DFT results

crystal, space group, theory, r2SCAN rms vibrational amplitude of Sn per Cartesian direction at 298 K [Å]
Sn3Rb, P6_3/mmc, "r2SCAN, harmonic", 0.1726